DFT results

crystal  space group  system  functional  DOS within ~0.2 eV of EF [states/eV per atom]
ZrNb2WN4(11-20)  P3m1, trigonal  t_film = 7.4 Å  r²SCAN+SOC  0.397
Ba4PtAg2  C2/m, monoclinic  -  r²SCAN+D3(BJ)-ATM  0.562